formula; space group; experiment; theory; remark; result
orthorhombic Ni2CoAg; Imm2, no. 44; -; r2SCAN meta-GGA; doubtful: it includes the strain energy of another functional's geometry; formation energy 0.33 eV per atom
monoclinic SnZnAs2; Cm, no. 8; SnZnAs2 (chalcopyrite, I-42d): band gap 0.73 eV (at Γ); MS-B86bl; -; calculated band gap 0.00 eV
Co3Ni3Cu; Cm; -; r2SCAN meta-GGA; -; "density 9.204 g/cm³; mean distance to the nearest neighbour 2.446 Å; lattice constant a 8.283 Å; lattice constant b 2.459 Å; lattice constant c 7.419 Å; β of the conventional cell 96.17 °"
UFe4B; P6/mmm; -; MACE-MPA-0 (machine-learned potential); -; formation energy -0.17 eV per atom